Computed values

When Si2GeO6 (C2, no. 5) is calculated with DFT (LDA) (remark: doubtful: it includes the strain energy of another functional's geometry), the SiO2–GeO2 mixing energy (P3221 endmembers as reference) is 10.86 meV/atom.